[LAK on r2SCAN geometries] Mn-doped SiGe (F-43m, 7.3×10²⁰ cm⁻³, 3.12% of Ge sites substituted), ordered alloy, periodically repeated neutral dopants, lattice constants fixed at the undoped r2SCAN values, no SOC (remark: not checked against measurements; its carriers are neither clearly free nor bound; the valence band edge is ill-defined): mean energy of the minority-spin Mn d level in the conduction band (above the valence band edge) = 1.67 eV, bottom of the minority-spin Mn d level in the conduction band (above the valence band edge) = 1.06 eV, top of the minority-spin Mn d level in the conduction band (above the valence band edge) = 2.55 eV, filling of the minority-spin Mn d level in the conduction band = 0.0 %, share on Mn of the minority-spin Mn d level in the conduction band = 50 %